Calculated properties

Cu1 Ga1 Se3 Zr1 (Cmcm) by r²SCAN (remark: has imaginary modes) -> most imaginary phonon frequency -32 cm-1, highest phonon frequency 248 cm-1, highest longitudinal phonon frequency at gamma 248 cm-1
Au1 Cu2 P1 Se4 (I-42m) by r²SCAN (remark: has imaginary modes) -> most imaginary phonon frequency -14 cm-1
elemental selenium (C222_1) by r2SCAN+rVV10 (remark: has imaginary modes) -> most imaginary phonon frequency -30 cm-1, highest phonon frequency 297 cm-1
Ca(AsF6)2 (P-4m2) by r2SCAN+rVV10 (remark: has imaginary modes) -> most imaginary phonon frequency -77 cm-1, highest phonon frequency 793 cm-1, highest longitudinal phonon frequency at gamma 793 cm-1
As8 Se9 (R-3m) by r2SCAN+rVV10 (remark: has imaginary modes) -> most imaginary phonon frequency -52 cm-1
Ag2 F8 Nb1 (C2/m) by r2SCAN+rVV10 (remark: has imaginary modes) -> most imaginary phonon frequency -61 cm-1
MnScInSe3 (Cmcm) by r2SCAN+rVV10 (remark: has imaginary modes) -> most imaginary phonon frequency -23 cm-1, highest phonon frequency 290 cm-1, highest longitudinal phonon frequency at gamma 288 cm-1
BaLa3Cr3TiO12 (Pmmm) by r2SCAN+U (remark: has imaginary modes) -> most imaginary phonon frequency -172 cm-1, highest phonon frequency 804 cm-1
Ba1 Fe4 O7 Y1 (C2) by r2SCAN+U (remark: has imaginary modes) -> most imaginary phonon frequency -171 cm-1, highest phonon frequency 657 cm-1, highest longitudinal phonon frequency at gamma 642 cm-1
CaMoO3 (C2/c) by r2SCAN+U (remark: has imaginary modes) -> most imaginary phonon frequency -104 cm-1, highest phonon frequency 750 cm-1
Pd8Se (I4/mmm) by r²SCAN (remark: has imaginary modes) -> most imaginary phonon frequency -106 cm-1, highest phonon frequency 216 cm-1
BiScMoO6 (P-31c) by r²SCAN (remark: has imaginary modes) -> most imaginary phonon frequency -132 cm-1, highest phonon frequency 756 cm-1
HgGeS (Pmmn) by r2SCAN+rVV10 (remark: has imaginary modes) -> most imaginary phonon frequency -125 cm-1
Ca1 K4 O14 Si4 U1 (P-4n2) by r²SCAN (remark: has imaginary modes) -> most imaginary phonon frequency -70 cm-1, highest phonon frequency 1134 cm-1, highest longitudinal phonon frequency at gamma 1134 cm-1
Nb1 O6 Sr3 (P2_1/c) by r²SCAN (remark: has imaginary modes) -> most imaginary phonon frequency -209 cm-1
SrCuScTeSe2 (Cmcm) by r2SCAN+rVV10 (remark: has imaginary modes) -> most imaginary phonon frequency -27 cm-1, highest phonon frequency 261 cm-1, highest longitudinal phonon frequency at gamma 261 cm-1